DFT results

[r²SCAN] sinoite (disilicon dinitride oxide), arsenic substitutional on nitrogen: nearest-neighbour As–Si distance, charge state -2 = 2.20 angstrom, magnitude of the As displacement from its lattice site for defect charge -2 = 2.26 angstrom